Computed values

gaseous GeH3(NCO)
functional: PBE0-D3(BJ)
μ: 2.98 D
HOMO energy, E_HOMO: -8.40 eV
theoretical ε_LUMO − ε_HOMO: 7.87 eV
E_ZPE: 96.8 kJ/mol
S°_298: 318 J/(mol K)
harmonic IR peak position of the most intense band: 2374 cm-1

lone Mn atom adsorbed on Cl-covered Si(100)-2×1 (two Cl per dimer, one on each Si atom)
functional: HSE06//r2SCAN+rVV10
remark: the same calculation in r2SCAN+rVV10 missed its lab check on barriers; the adatom is metastable, as it's lower once it enters or rearranges the surface; it may sink or react before it hops; may depend on the cell and k-mesh; assumes that the spin changes freely along the path
lowest hopping diffusion barrier: 0.670 eV

O vacancy–N complex near the amorphous Al2O3/bixbyite In2O3(001) interface, 2.4 Å into the bixbyite In2O3 from interface 1
functional: HSE06
remark: one site in one model; not checked against measurements
binding energy Eb referenced to an isolated N atom, positive for a bound state, with the defect charge unchanged at +2: 1.40 eV
binding energy Eb referenced to an isolated N atom, positive for a bound state, with the defect charge unchanged at +1: 2.51 eV
binding energy Eb referenced to an isolated N atom, positive for a bound state, with the defect charge unchanged at 0: 3.82 eV
binding energy with respect to free atomic nitrogen (positive if bound) for EF at the valence band edge of bixbyite-type In2O3: 2.98 eV
energy released on binding a free N atom with the Fermi level in the middle of the band gap of bixbyite In2O3: 1.68 eV
nitrogen binding energy referenced to the isolated atom in the n-type limit (Fermi energy at the CBM of bixbyite In2O3, positive if favorable): 4.22 eV

amorphous multicomponent oxide with In, Ga and Zn cations in a mole ratio of 1:3:2, In atom (bonded to 6 O; 3.20 Å from the defect) at interstitial H (charge -1; as H on metal; nearest metals Zn at 1.8 Å, In at 1.9 Å, Ga at 2.7 Å, In at 3.2 Å and Ga at 3.2 Å)
functional: LAK on r2SCAN geometries
remark: such values missed their lab check, which had only other elements; a learned potential made the glass; usually not the lowest form at this charge
¹¹⁵In nuclear quadrupole coupling constant (C_Q): -240 MHz

N on O's site in amorphous In-Ga oxide (In:Ga = 3:1), at an O site originally bonded to Ga at 1.97 Å, In at 2.12 Å, In at 2.19 Å, In at 2.32 Å
functional: HISS
remark: a learned potential made the glass; not checked against measurements, and a related check on crystals missed; a single hole may be bound too weakly; one site in one model
correlation energy U: 0.23 eV

bare tungsten(110), dimethylbis(methylcyclopentadienyl)hafnium adsorbed, 1.13 nm² cell, gas at 10 Pa
functional: transition-state theory on rev-vdW-DF2//r2SCAN+rVV10
remark: this method missed its lab check on desorption; crowded by its periodic images; the adsorbed molecule has a nearly broken bond
log10(θ) at adsorption-desorption equilibrium for the intact molecule, 250 °C, reactions ignored: 0.0

SiI2N(CH3)2/t-MoSi2(112) (Si-terminated)
functional: optB88-vdW//rev-vdW-DF2
remark: the same calculation in rev-vdW-DF2 missed its lab check
formation energy against CH4(g), NH3(g), SiH4(g), HI(g) and H2(g): -1.98 eV

amorphous Si3N4 with 4.3 NH2 and 4.3 NH per nm², reaction N-H* + Ru(tmm)(CO)3 → N-Ru(CO)3(tmm·H)* (Ru(tmm)(CO)3 = tricarbonyl(trimethylenemethane)ruthenium) at a full inhibitor layer of benzoic acid (bound by PhCOOH + NH2* → C7H5O2* + NH3; 4.3 per nm²), 1.16 nm² cell, gas at 10 Pa
functional: transition-state theory on rev-vdW-DF2//r2SCAN+rVV10
remark: not checked against measurements; from a constrained structure, not a true saddle; its edge-sharing tetrahedra may be unusually reactive; one patch of a glass that a learned potential made; the final products' energy is unknown; the slab has a lower form; with estimated vibrations
log10 of the site-normalised net rate (s⁻¹) at 150 °C, parallel reactions not considered: -56.5
log10 of the site-normalised net rate (s⁻¹) at 250 °C, parallel reactions not considered: -45.8
log10 of the site-normalised net rate (s⁻¹) at 350 °C, parallel reactions not considered: -38.5

orthorhombic platinum tetrafluoride (space group #43)
functional: rev-vdW-DF2
remark: has imaginary modes
maximum phonon frequency without non-analytical term correction (NAC): 641 cm-1
E_ZPE: 0.056 eV per atom
S_vib at 298 K per mole of formula units: 122.5 J/(mol K)

single gas-phase pair of neutral P atoms, lowest electronic state found, spin-unrestricted
functional: scalar-relativistic r2SCAN
excess of α over β electrons at an interatomic distance of 1.5 Å: 0.00
excess of α over β electrons at an interatomic distance of 1.6 Å: 0.00
excess of α over β electrons at an interatomic distance of 1.8 Å: 0.00

amorphous SiO2 with 4.1 OH per nm², inhibitor layer of HCOOH (bound by HCOOH + OH* → CHO2* + H2O), 1.45 nm² cell
functional: r2SCAN+rVV10
remark: this method missed its lab check on layers' densities and losses; one patch of a glass that a learned potential made; the full layer is unfavourable at 200 °C and 100 Pa; the slab has a lower form
ΔE_rxn per added molecule, 3.4 → 4.1 nm⁻²: 0.44 eV

monoclinic IGZO (space group #10), magnesium-vacancy pair (Mg_Zn–V_Zn), Ga and Zn ordered in rows, charge -1, spin 1/2, about C1 symmetry, nucleus: In with 6 O at 2.09 to 2.24 Å, 4.73 Å from the atom with the most spin
functional: PBEsol on HSE06 geometries
remark: this charge is never the stable one; the isotropic part lacks core polarization
indium-115 isotropic HFC constant: -44.7 MHz
anisotropic ¹¹⁵In hyperfine interaction constant b (A∥ = a + 2b): 1.35 MHz

the aqueous oxidation of the Ge-H bond of GeH(GeH3)(OH)-H (a cluster model of germanium) by HO2⁻, 3 further explicit waters, etchant at 1 mol/L, multistep oxidation
functional: PBE0-D3(BJ)/SMD//B3LYP-D4
remark: this method missed its lab check; no saddle was found, so a constrained structure stands in for it
relative Gibbs energy of TS1 (Ge-O formation, 25 °C, separated reactants taken as zero): 24.8 kJ/mol

bare Mo(110), reaction GaMe3 → C3H8Ga* + H* (by C-H scission; GaMe3 = trimethylgallium) at a full inhibitor layer of aniline (bound by aniline → C6H6N* + ½ H2; 2.6 per nm²), 1.54 nm² cell
functional: optB88-vdW//r2SCAN+rVV10
remark: not checked against measurements; the inhibitors move aside, over an unknown barrier
TS energy relative to separated reactants: 1.06 eV
activation barrier from the adsorbed state: 1.82 eV
shift of the transition-state energy by the inhibitor, inhibited less uninhibited surface, each at its best site: 2.14 eV
reaction energy before product desorption, relative to the separated reactants: -0.53 eV

Cl on O's site in amorphous In-Ga oxide (In:Ga = 1:5), at an O site originally bonded to Ga at 1.87 Å, Ga at 1.91 Å, Ga at 1.92 Å
functional: HISS
remark: a learned potential made the glass; not checked against measurements; one site in one model
reaction energy for filling the oxygen vacancy with ½Cl2 (charge state 0 → +1, Fermi level at the CBM, negative if favorable): -1.34 eV
reaction energy for filling the oxygen vacancy with ½Cl2 (charge state +2 → +1, Fermi level at the CBM, negative if favorable): -1.68 eV

the MnP-type NiSi(010) / CsCl-type IrAl(110) junction, listed from the bottom up, matched at 4:9 surface cells, strained by up to 1.9%, each crystal's close-packed rows turned from the last one's by 9°
functional: r2SCAN
remark: an idealized interface
net areal charge density σ_Bader of the lower NiSi: 0.1 e/nm²
upper-IrAl net Bader charge per unit area: -0.1 e/nm²

adsorption system of SiH4 on hydroxylated Y2O3(111) (bixbyite), 3.1 bridging OH nm^-2, coverage 0.52 per nm², intact
functional: r2SCAN+rVV10
remark: not checked against measurements
E_ads (negative for stable adsorption): -0.89 eV

tetragonal (P42/nmc) HfO2 with Y on 6.25% of the cation sites, Gd on 6.25% of the cation sites and compensating vacancies on 3.12% of the O sites, stress-free, one quasi-random Hf28Y2Gd2O62 cell
functional: HSE06
remark: not checked against measurements; the tetragonal cell is distorted, and is tetragonal only on average
shortest pseudocubic lattice parameter: 5.123 angstrom
median of the three pseudocubic lattice parameters: 5.124 angstrom
longest pseudocubic lattice parameter: 5.138 angstrom

Ru/Pt(2 ML)/Ru(0001) with the overlayer pseudomorphic, single adatom
functional: RPBE
remark: not checked against measurements; the adatom is metastable, as it's lower once it enters or rearranges the surface; the added element's arrangement is assumed
lowest hopping diffusion barrier: 0.164 eV

gas-phase ion-pair formation e⁻ + SbH2(OEt) → SbH2⁻ + OEt⁺ (rearranged) + e⁻
functional: B2GP-PLYP-D3(BJ)//ωB97X-D3(BJ)
remark: not checked against measurements
0 K thermochemical threshold energy: 7.80 eV

o-hafnium oxide (space group #29), gold at an interstitial site
functional: r2SCAN with HSE06 band edges
remark: a lower state may be missing; spin-orbit coupling matters here, and is left out; less sure for a partly filled d or f shell; the carriers may be the host's own; the host's gap may be too narrow
trap level Et − Ev (+3/+1): 1.63 eV
trap depth Ec − Et (+3/+1): 4.46 eV
trap level Et − Ev (+1/−1): 3.30 eV
trap depth Ec − Et (+1/−1): 2.78 eV

the gas-phase reaction AsF3 + NH3 → AsF2(NH2) + HF
functional: transition-state theory on PBE0-D3(BJ)
remark: not checked against measurements; the barrier from the reactants' complex may be much higher
log10 of the reaction frequency per molecule (s⁻¹) in 100 Pa of co-reactant at 200 °C: -2.3
log10 of the reaction frequency per molecule (s⁻¹) in 100 Pa of co-reactant at 300 °C: -1.4
log10 of the reaction frequency per molecule (s⁻¹) in 100 Pa of co-reactant at 400 °C: -0.7

pair of bare Co(0001) and, as its reference, amorphous SiO2 with 4.1 OH/nm², initial uptake of tricarbonyl(trimethylenemethane)ruthenium after the inhibitor aniline (100 Pa; a full layer wherever it stays), precursor at 10 Pa
functional: transition-state theory on r2SCAN+rVV10 (no better than guessing on published processes)
remark: this method missed its lab check on sticking probabilities; first steps on ideal surfaces, not a film's selectivity; one patch of a glass that a learned potential made; the reference surface relaxed to a lower form; the slab has a lower form; this approach missed its lab check on selectivity; uptake on Co(0001) is rough
decadic logarithm of the uptake rate ratio r(Co(0001))/r(SiO2) at 150 °C: 0.2

antipolar orthorhombic (Pbca) HfO2 with Si on 6.25% of the cation sites, with the dopants filling adjacent cation planes in turn, normal to the polar phase's c axis, stress-free, Hf30Si2O64 cell
functional: LDA
remark: not checked against measurements
energy relative to the polar orthorhombic Pca2_1 phase: 12.9 meV per formula unit

Ga2O3 in the amorphous state, O atom (neighbours Ga at 1.81 Å (which has 4 O), Ga at 1.81 Å (4 O); 2.89 Å from the defect) at an O vacancy (charge 0; the missing O was bonded to 3 Ga; nearest metals Ga at 1.4 Å, Ga at 1.5 Å, Ga at 2.3 Å, Ga at 3.2 Å and Ga at 3.6 Å), 1 eV broadening, energy scale calibrated to ZnO's measured peak
functional: LAK with a full core hole on r2SCAN geometries
remark: such values missed their lab check; a learned potential made the glass
O K-edge onset energy (σ = 0.25 Mb): 531.82 eV
O K-edge XAS centroid (528–548 eV): 538.25 eV
energy position of peak 1 of 4 in the O K-edge X-ray absorption near-edge structure: 533.8 eV
O K-edge absorption peak energy (2nd of 4 peaks): 535.5 eV
energy of the 3rd of 4 peaks in the O K-edge XAS spectrum: 542.5 eV
energy of the 4th of 4 peaks in the oxygen K-edge X-ray absorption spectrum: 547.0 eV

the gas-phase ion-pair formation e⁻ + IrMeCl2 → IrMeCl⁺ + Cl⁻ + e⁻
functional: B2GP-PLYP-D3(BJ)//ωB97X-D3(BJ)
remark: not checked against measurements
0 K thermochemical threshold energy: 8.73 eV

TiN(111), with a full layer of O in the places of the next N, and H on one O in three, carrying the product of Mo(CO)6 → Mo(CO)5* + CO, H2 adsorbed, 0.93 nm² cell
functional: r2SCAN+rVV10
remark: the precursor's own reaction is doubtful
adsorption-induced dipole moment per cell, positive if its positive end points away from the surface: -0.01 e Å
adsorption-induced work function change: 0.03 eV
zero-point energy (ZPE) contribution to the adsorption energy: 0.07 eV
harmonic ΔS of adsorption at 250 °C and 1 bar: -80 J/(mol K)

an isolated pair of neutral Nb and Tl atoms, lowest electronic state found, head-on collision, by centre-of-mass energy
functional: scalar-relativistic MP2
remark: not checked against measurements; lacks spin-orbit coupling, which matters here
classical turning point at 1 eV: 2.144 angstrom
classical turning point at 3 eV: 2.031 angstrom
classical turning point at 10 eV: 1.815 angstrom
classical turning point at 30 eV: 1.550 angstrom
classical turning point at 100 eV: 1.246 angstrom

monoclinic ZrO2(-111) with a bridging hydroxyl coverage of 4.5 OH/nm², reaction O-H* + SiH2(NEt2)2 → O-SiH2(NEt2)* + HNEt2 (first ligand exchange), 1.33 nm² cell
functional: r2SCAN+rVV10
change in activation energy on including ZPE, with the adsorbed state as the initial state: -0.09 eV
difference in zero-point energy between the transition state and the separated reactants: 0.01 eV
ZPE correction to the adsorption energy of the unreacted adsorbed state: 0.09 eV
ΔZPE of reaction (separated reactants → separated products): 0.04 eV

cubic copper (space group #225), exchange of a solute Re atom with a neighboring Cu vacancy, 2.53 Å jump with fractional vector 0, 0.5, 0.5
functional: PBEsol
remark: not checked against measurements; not relaxed in its magnetic state
activation barrier for the jump: 1.12 eV

iridium cluster containing 6 atoms, supported on tantalum(110), lowest heaped or upright form
functional: r2SCAN+rVV10
smallest Ir-Ir separation within the cluster: 2.41 angstrom
shortest interatomic distance to Ta in the surface: 2.45 angstrom
net Bader charge of the cluster: -5.36 e
ms of the cluster (Hirshfeld, net): 0.0 μB
binding energy of the cluster to the surface, relative to the free cluster in the same frozen geometry (positive if bound): 30.80 eV

an intermediate of the gas-phase ligand exchange MoO2Cl2 + BH3 → MoH(O)2Cl + BH2Cl, singlet, with both the old and the new bonds
functional: PBE0-D3(BJ)//ωB97X-D3(BJ)
remark: not checked against measurements
H_rel (298 K, separated reactants as zero): -57.4 kJ/mol